trigonal Pb5CdSe6 (P-3m1, trigonal), pressure: 2 GPa by PBE0-1/3 -> calculated minimum direct band gap 1.629 eV
cubic tetrafluorogermane (I-43m, cubic), pressure: 1 GPa by DD-r2SCANH -> calculated minimum direct band gap 12.61 eV, median optical transition energy 21.24 eV
orthorhombic CaInBr3 (Pnma, orthorhombic) by MACE-MPA-0 (machine-learned potential) -> G_H 5.04 GPa, VRH-averaged elastic modulus E 12.69 GPa, Poisson's ratio (Voigt–Reuss–Hill average) 0.259, polycrystalline longitudinal sound velocity 2.081 km s⁻¹, speed of sound (shear waves, polycrystal) 1.186 km s⁻¹, elastic Debye temperature θ_D 118.2 K
trigonal HfSn2SSe5 (P3m1, trigonal) by BEEF-vdW (remark: doubtful: it includes the strain energy of another functional's geometry) -> formation energy from the elements -0.69 eV per atom